According to r²SCAN+rVV10, the band of the Ge-H stretch of GeH bonded to three Si (one mode per cell) at the reacting site after the step GeH4(g) → GeH3* + H* (at neighbouring atoms of two dimers in one row (bare Ge and bare Ge)) on clean Si(001)-2×1 (2.4 nm² cell) (remark: the product may have lower forms) has a harmonic normal-mode frequency of 2054 1/cm, a Morse estimate of the anharmonic vibrational wave number of 1974 1/cm and a harmonic wavenumber ν̃ of the deuterated analogue (D instead of H) of 1462 1/cm.
According to r²SCAN+rVV10, the band of the O-H stretch of hydrogen-bonded OH bonded to Si (the 2nd highest in wavenumber of 3 such; one mode per cell) at the reacting site before the step O-H* + HfCl4 → O-HfCl3* + HCl on amorphous SiO₂ with 4.1 OH/nm² (lateral cell size 1.5 nm²) (remark: such values missed their lab check in r2SCAN+rVV10; one small patch, and a learned potential made the glass) has a harmonic normal-mode frequency of 3607 1/cm and a harmonic wavenumber ν̃ of the deuterated analogue (D instead of H) of 2625 1/cm.